{"compound": "GaAs:Zn ([Zn] = 10^20.4 cm⁻³, growth temperature 700 °C, anion share 1)", "method": "VASP (PBEsol with hybrid band edges)", "remark": "in holes, at the solubility limit", "log10 of the doping limit per cubic centimeter": 19.65}
{"compound": "20 µm of 3C-BN, doped to 2e15 cm⁻³", "method": "Quantum ESPRESSO (PBE)", "breakdown voltage [V]": 6270, "field at which the electron impact ionization coefficient reaches 10⁴ cm⁻¹ [MV/cm]": 7.22, "impact ionization (II) threshold for holes [eV]": 6.37}
{"compound": "RbPaO3", "space_group": "R-3", "method": "r²SCAN", "magnetization M [μB/atom]": 0.00}
{"compound": "BiGeInO6", "space_group": "P312", "method": "r2SCAN+rVV10", "density [g/cm^3]": 7.69, "decomposition energy (negative if stable) [meV atom⁻¹]": 78, "cohesive energy Ec [eV per atom]": 4.42}
{"compound": "In4As3P deformed to +0.4% strain", "method": "HSE with spin-orbit coupling, exact exchange interpolated by composition", "height of the lowest X or L conduction-band minimum [eV]": 1.09}
{"compound": "O6PaRe", "space_group": "Fd-3m", "system": "(101) slab", "method": "r²SCAN", "surface formation energy [J/m2]": 0.40}
{"compound": "ClTeY", "space_group": "Pmmn", "method": "vdW-DF-cx", "density [g/cm^3]": 4.30, "decomposition energy (negative if stable) [meV atom⁻¹]": 50}
{"compound": "A15 Nb3Sb", "method": "r²SCAN", "density [g/cm^3]": 9.03, "decomposition energy (negative if stable) [meV atom⁻¹]": -140, "cohesive energy Ec [eV per atom]": 5.82, "D(EF) [per eV per atom]": 0.33, "measured": "density = 8.83 g/cm³ (β-W)"}
{"compound": "Bi2CsNb3Sb3", "space_group": "P6_3/mmc", "method": "r2SCAN+rVV10", "E_f [eV per atom]": -0.33}
{"compound": "Ni2Pt2Rh", "space_group": "P4mm", "method": "r²SCAN", "density [g/cm^3]": 15.31, "decomposition energy (negative if stable) [meV atom⁻¹]": 20, "cohesive energy Ec [eV per atom]": 5.31, "D(EF) [per eV per atom]": 1.15}
{"compound": "H2KO4V", "space_group": "Fdd2", "method": "r²SCAN", "magnetization M [μB/atom]": 0.00}
{"compound": "Ag5Ga5S4Te6", "space_group": "C222", "method": "r²SCAN", "high-frequency dielectric constant ε∞ (r2SCAN)": 8.69}
{"compound": "antifluorite CMg2", "system": "(111) slab", "method": "r2SCAN+rVV10", "ionization potential (IP) [eV]": 3.07}
{"compound": "1T-S2V", "method": "PBE", "atomic volume [Å3/atom]": 19.9}
{"compound": "Cs2S4Zn3", "space_group": "P4_2/mcm", "method": "r²SCAN", "density [g/cm^3]": 4.26, "cohesive energy Ec [eV per atom]": 3.09, "measured": "Cs2S4Zn3 (Cs2Mn3S4 type, Ibam): density = 4.22 g/cm³ (directly measured density)"}
{"compound": "RbSnBr3", "space_group": "Cmc21", "method": "r2SCAN+rVV10", "density [g/cm^3]": 4.29, "decomposition energy (negative if stable) [meV atom⁻¹]": 22, "cohesive energy Ec [eV per atom]": 3.06}